Simulation summary

DFT (r2SCAN) run on ordered Ba0.75Sr2.25AlO4F [P422, no. 89] (remark: signs depend on the cell's orientation) finished: piezoelectric charge constant (d14) = -0.9 pC/N
DFT (r2SCAN) run on SnZnCu2SeS3 [P1, no. 1] (remark: signs depend on the cell's orientation) finished: piezoelectric charge constant (d31) = -0.8 pC/N, piezoelectric charge constant (d32) = 0.6 pC/N, piezoelectric charge constant (d33) = 0.0 pC/N, piezoelectric charge constant (d34) = 0.0 pC/N, piezoelectric charge constant (d35) = 0.0 pC/N, piezoelectric charge constant (d36) = 3.9 pC/N
r2SCAN+U and HSE06 run on W2AlNiO8 [P1, no. 1] (remark: signs depend on the cell's orientation) finished: piezoelectric charge constant (d21) = 1.5 pC/N, piezoelectric charge constant (d22) = -1.6 pC/N, piezoelectric charge constant (d23) = -1.0 pC/N, piezoelectric charge constant (d24) = 1.7 pC/N, piezoelectric charge constant (d25) = -0.6 pC/N, piezoelectric charge constant (d26) = 1.3 pC/N
r2SCAN+U and HSE06 run on VBa2OF6 [Cc, no. 9] (remark: signs depend on the cell's orientation) finished: piezoelectric charge constant (d31) = -1.0 pC/N, piezoelectric charge constant (d32) = -2.9 pC/N, piezoelectric charge constant (d33) = 6.0 pC/N, piezoelectric charge constant (d35) = -8.7 pC/N
DFT (r2SCAN) run on NaSm3SiS7 [P63] (remark: signs depend on the cell's orientation) finished: piezoelectric charge constant (d14) = -2.9 pC/N, piezoelectric charge constant (d15) = -5.4 pC/N, piezoelectric charge constant (d31) = -9.5 pC/N, piezoelectric charge constant (d33) = 20.3 pC/N
r2SCAN+rVV10 and r2SCAN run on AsSe2 [C2, no. 5] (remark: signs depend on the cell's orientation) finished: piezoelectric charge constant (d14) = 15.4 pC/N, piezoelectric charge constant (d16) = 15.4 pC/N, piezoelectric charge constant (d21) = -12.2 pC/N, piezoelectric charge constant (d22) = 65.5 pC/N, piezoelectric charge constant (d23) = -1.0 pC/N, piezoelectric charge constant (d25) = 24.5 pC/N
DFT (r2SCAN) run on γ-manganese tetraphosphide (remark: signs depend on the cell's orientation) finished: piezoelectric charge constant (d11) = -0.2 pC/N, piezoelectric charge constant (d12) = 0.1 pC/N, piezoelectric charge constant (d13) = -0.1 pC/N, piezoelectric charge constant (d15) = -0.1 pC/N, piezoelectric charge constant (d24) = 0.2 pC/N, piezoelectric charge constant (d26) = 0.2 pC/N
DFT (r2SCAN) run on Mg2CaAsP [P3m1, no. 156] (remark: signs depend on the cell's orientation) finished: piezoelectric charge constant (d15) = -0.9 pC/N, piezoelectric charge constant (d22) = 0.6 pC/N, piezoelectric charge constant (d31) = 0.0 pC/N, piezoelectric charge constant (d33) = -0.3 pC/N
r2SCAN+rVV10 and r2SCAN run on CdMg2Se3 [Cc, no. 9] (remark: signs depend on the cell's orientation) finished: piezoelectric charge constant (d31) = 2.9 pC/N, piezoelectric charge constant (d32) = 2.8 pC/N, piezoelectric charge constant (d33) = -5.6 pC/N, piezoelectric charge constant (d35) = 0.1 pC/N
r2SCAN+rVV10 and r2SCAN run on GaAl2Sb3 [Cc] (remark: signs depend on the cell's orientation) finished: piezoelectric charge constant (d11) = 1.2 pC/N, piezoelectric charge constant (d12) = -1.2 pC/N, piezoelectric charge constant (d13) = 0.0 pC/N, piezoelectric charge constant (d15) = 1.8 pC/N, piezoelectric charge constant (d24) = 1.6 pC/N, piezoelectric charge constant (d26) = -2.5 pC/N
r2SCAN+U and HSE06 run on Sn2MnZnO6 [R3, no. 146] (remark: signs depend on the cell's orientation) finished: piezoelectric charge constant (d11) = -0.1 pC/N, piezoelectric charge constant (d14) = 2.2 pC/N, piezoelectric charge constant (d15) = 5.3 pC/N, piezoelectric charge constant (d22) = 0.8 pC/N, piezoelectric charge constant (d31) = 0.4 pC/N, piezoelectric charge constant (d33) = 2.3 pC/N
DFT (r2SCAN) run on ordered CuIn0.5Al0.5SeS [P1, no. 1] (remark: signs depend on the cell's orientation) finished: piezoelectric charge constant (d21) = -0.9 pC/N, piezoelectric charge constant (d22) = -0.4 pC/N, piezoelectric charge constant (d23) = 0.7 pC/N, piezoelectric charge constant (d24) = 0.3 pC/N, piezoelectric charge constant (d25) = -3.6 pC/N, piezoelectric charge constant (d26) = 0.7 pC/N
r2SCAN+rVV10 and r2SCAN run on ordered Mg0.5Zn0.5Se [I-42d, no. 122] (remark: signs depend on the cell's orientation) finished: piezoelectric charge constant (d14) = 4.8 pC/N, piezoelectric charge constant (d36) = 5.8 pC/N
DFT (r2SCAN) run on Ag3NSeO3 [R3c] (remark: signs depend on the cell's orientation) finished: piezoelectric charge constant (d15) = -11.2 pC/N, piezoelectric charge constant (d22) = -1.2 pC/N, piezoelectric charge constant (d31) = -4.8 pC/N, piezoelectric charge constant (d33) = 18.6 pC/N
r2SCAN+rVV10 and r2SCAN run on ordered ZnSnSb0.5P1.5 [C2, no. 5] (remark: signs depend on the cell's orientation) finished: piezoelectric charge constant (d34) = 0.4 pC/N, piezoelectric charge constant (d36) = 0.6 pC/N
DFT (r2SCAN) run on NaLa2C3O9F [P-6m2, no. 187] (remark: signs depend on the cell's orientation) finished: piezoelectric charge constant (d22) = -6.1 pC/N
DFT (r2SCAN) run on B8O [Cm, no. 8] (remark: signs depend on the cell's orientation) finished: piezoelectric charge constant (d31) = 0.0 pC/N, piezoelectric charge constant (d32) = 0.0 pC/N, piezoelectric charge constant (d33) = 0.2 pC/N, piezoelectric charge constant (d35) = -0.2 pC/N
DFT (r2SCAN) run on ZnSrF4 [Cmc21, no. 36] (remark: signs depend on the cell's orientation) finished: piezoelectric charge constant (d15) = 1.7 pC/N, piezoelectric charge constant (d24) = 37.9 pC/N, piezoelectric charge constant (d31) = 3.6 pC/N, piezoelectric charge constant (d32) = 2.4 pC/N, piezoelectric charge constant (d33) = -8.3 pC/N
DFT (r2SCAN) run on Ga2CuAgO4 [P-6m2, no. 187] (remark: signs depend on the cell's orientation) finished: piezoelectric charge constant (d22) = 0.1 pC/N
r2SCAN+U and HSE06 run on FeMnLiF6 [P321, no. 150] (remark: signs depend on the cell's orientation) finished: piezoelectric charge constant (d11) = 1.5 pC/N, piezoelectric charge constant (d14) = 6.3 pC/N
DFT (r2SCAN) run on BeCdS2 [Pna21, no. 33] (remark: signs depend on the cell's orientation) finished: piezoelectric charge constant (d15) = 6.3 pC/N, piezoelectric charge constant (d24) = 3.9 pC/N, piezoelectric charge constant (d31) = 1.4 pC/N, piezoelectric charge constant (d32) = 2.2 pC/N, piezoelectric charge constant (d33) = -2.9 pC/N
r2SCAN+U and HSE06 run on PtMnSbO6 [Pc, no. 7] (remark: signs depend on the cell's orientation) finished: piezoelectric charge constant (d11) = -0.9 pC/N, piezoelectric charge constant (d12) = -0.3 pC/N, piezoelectric charge constant (d13) = 0.8 pC/N, piezoelectric charge constant (d15) = 0.8 pC/N, piezoelectric charge constant (d24) = 0.9 pC/N, piezoelectric charge constant (d26) = 0.4 pC/N
DFT (r2SCAN) run on NaMg4As3O12 [I-42d, no. 122] (remark: signs depend on the cell's orientation) finished: piezoelectric charge constant (d14) = -2.3 pC/N, piezoelectric charge constant (d36) = -1.8 pC/N
r2SCAN+rVV10 and r2SCAN run on SnAg2TeS2 [Cmc21, no. 36] (remark: signs depend on the cell's orientation) finished: piezoelectric charge constant (d15) = -8.9 pC/N, piezoelectric charge constant (d24) = -16.5 pC/N, piezoelectric charge constant (d31) = -3.7 pC/N, piezoelectric charge constant (d32) = -8.2 pC/N, piezoelectric charge constant (d33) = 9.0 pC/N
r2SCAN+U and HSE06 run on TbCrO4 [I4122] (remark: signs depend on the cell's orientation) finished: piezoelectric charge constant (d14) = -2.8 pC/N
r2SCAN+rVV10 and r2SCAN run on AlInZnTeSe3 [P1, no. 1] (remark: signs depend on the cell's orientation) finished: piezoelectric charge constant (d31) = -0.4 pC/N, piezoelectric charge constant (d32) = 0.0 pC/N, piezoelectric charge constant (d33) = 0.3 pC/N, piezoelectric charge constant (d34) = -0.3 pC/N, piezoelectric charge constant (d35) = -0.8 pC/N, piezoelectric charge constant (d36) = 4.4 pC/N
r2SCAN+rVV10 and r2SCAN run on GaSeS [P1] (remark: signs depend on the cell's orientation) finished: piezoelectric charge constant (d11) = 0.3 pC/N, piezoelectric charge constant (d12) = -4.3 pC/N, piezoelectric charge constant (d13) = 1.5 pC/N, piezoelectric charge constant (d14) = -6.6 pC/N, piezoelectric charge constant (d15) = -3.6 pC/N, piezoelectric charge constant (d16) = -18.1 pC/N
r2SCAN+rVV10 and r2SCAN run on BiHSe2O6 [Cc, no. 9] (remark: signs depend on the cell's orientation) finished: piezoelectric charge constant (d11) = -2.0 pC/N, piezoelectric charge constant (d12) = -2.4 pC/N, piezoelectric charge constant (d13) = 6.1 pC/N, piezoelectric charge constant (d15) = 4.7 pC/N, piezoelectric charge constant (d24) = -2.3 pC/N, piezoelectric charge constant (d26) = -8.5 pC/N
DFT (r2SCAN) run on strontium trisulfide [P-421m, no. 113] (remark: signs depend on the cell's orientation) finished: piezoelectric charge constant (d14) = -17.1 pC/N, piezoelectric charge constant (d36) = -9.7 pC/N
DFT (r2SCAN) run on stannite CZTS (remark: signs depend on the cell's orientation) finished: piezoelectric charge constant (d14) = 4.8 pC/N, piezoelectric charge constant (d36) = 2.1 pC/N
DFT (r2SCAN) run on ZnTiSiO5 [Cc] (remark: signs depend on the cell's orientation) finished: piezoelectric charge constant (d31) = -2.5 pC/N, piezoelectric charge constant (d32) = 2.2 pC/N, piezoelectric charge constant (d33) = -9.2 pC/N, piezoelectric charge constant (d35) = 11.4 pC/N
DFT (r2SCAN) run on GeSiO4 [I-4] (remark: signs depend on the cell's orientation) finished: piezoelectric charge constant (d14) = 3.3 pC/N, piezoelectric charge constant (d15) = -0.3 pC/N, piezoelectric charge constant (d31) = -1.1 pC/N, piezoelectric charge constant (d36) = 13.1 pC/N